DFT results

| crystal | symmetry | theory | remark | enthalpy of formation [eV/atom] |
|---|---|---|---|---|
| Sc2Ag2C | R-3m | DFT-HSE06 | doubtful: it includes the strain energy of another functional's geometry | -0.37 |
| In2AsSb | P-4m2 | DFT-PBEsol | - | -0.11 |
| CdHgZn2O4 | R3m | DFT-HSE06 | - | -0.99 |
| Cu2GeO2 | C2/c | WC | doubtful: it includes the strain energy of another functional's geometry | -0.72 |
| Fr4K2IBr5 | Cm | r2SCAN+D3(BJ) | - | -2.06 |
| MgAl2Te4 | P4/nbm | DFT-PBEsol | - | -0.42 |
| Sc2PdAl6 | P-3m1 | rSCAN | doubtful: it includes the strain energy of another functional's geometry | -0.54 |
| Pb2SnZnTe4 | Pm | MS2 | - | -0.21 |